With r²SCAN+rVV10, we obtain for RbTl2CuCl5 (I4/mcm) a volume of 26.8 Å³ per atom.

With r²SCAN+U+rVV10, we obtain for Rb2CuVCl6 (P-3m1) a volume of 24.3 Å³ per atom.

Calculations on monoclinic Ag2Zn3Al7 (P2/m, monoclinic) with r2SCAN yield a volume of 16.7 Å³ per atom.

With r2SCAN, we obtain for monoclinic Sc4GeSeS2 (P2/m, monoclinic) a volume of 19.2 Å³ per atom.